Computed values

formula	symmetry	system	theory	remark	effective mass of electrons [mₑ]
C16H8N2	#2	-	rVV10	-	2.20
SrB2S4	R-3	-	r²SCAN	-	1.35
AlNaSe2	#122	-	mBEEF	doubtful: it relaxed to a cell whose proportions differ from the given one's by over 8%	0.27
C10H6O6	#15	at 4.5 GPa	LDA	-	2.22
Zn3SrBa3Cl14	#157	-	GGA-PBEsol	-	0.42
Al5InP2As4	#156	-	GGA-PBEsol	-	0.34
AuLaS2	#58	-	GGA-PBEsol	-	0.33
Al2TeS4	#12	+1.5% shear strain between [010] and [100]	GLLB-SC	-	0.49
rhombohedral Al4C3	R-3m	+3.38% shear strain between [0001] and [11-20]	r²SCAN	-	0.37
CdPb5Se3Te3	#156	-	GGA-PBEsol	-	0.16
hydrogen bromide phase III	#36	-2.4% biaxial strain in the (001) plane	r²SCAN	-	0.37
lithium niobite	#194	-3.6% uniaxial strain along [11-20]	GGA-PBEsol	-	1.28
GaAl5P5As	#25	-	HSE12s	-	0.31
Ga2CaSr2P4	#1	+1% uniaxial strain along [100]	GGA-PBEsol	-	0.39
B2 barium monosulfide	-	at 1.5 GPa	PBEsol+D3(BJ)	-	0.29
InScTeS5	#1	-	HSE	-	0.99
Rh4Sb4SeS3	#146	-1.5% biaxial strain in the (0001) plane	HSE	-	1.93
Ga4Se3S	P63mc	at 1.5 GPa	AK13	-	0.64
Rb5LiSbAs	R3m	-	r²SCAN	-	0.18
C4H8N10O8	#2	-0.8% biaxial strain in the (010) plane	r²SCAN+rVV10	doubtful	4.28
C4H5N3O5	#2	-3.6% biaxial strain in the (001) plane	r²SCAN+D4	doubtful	5.35
Al6Te2Se3S	#156	-2% biaxial strain in the (0001) plane	TM	-	0.51
post-perovskite magnesium metagermanate	#63	+1% biaxial strain in the (001) plane, other dimensions held	LDA	-	0.28
Na2SeS	#186	+1.6% biaxial strain in the (10-10) plane, other dimensions held	LDA	-	0.30
C6H9TlF3NO	P21/c	-	vdW-DF-C09	doubtful	3.27
C10H8I2N2Pt	#15	-	r²SCAN+D3(BJ)	doubtful	2.87
SiSn	#82	+0.8% biaxial strain in the (001) plane	r²SCAN	doubtful	0.14
C6Cl6	P21/c	-	TASK	doubtful	5.23
Rb3SbF6	#146	+2% biaxial strain in the (0001) plane, other dimensions held	GGA-PBEsol	-	2.08
Sr2YTaO6	P21/c	at 8 GPa	r²SCAN	-	0.77
monoclinic Cu2SiS3	Cc	at 5 GPa	HSE	-	0.45
Al5NPAs3	Imm2	-	GGA-PBEsol	-	0.18